1. PbSnSSe in R3m, (11-20) surface, 8.5 Å film: HSE06@PBE calculated E$_g$^dir 1.683 eV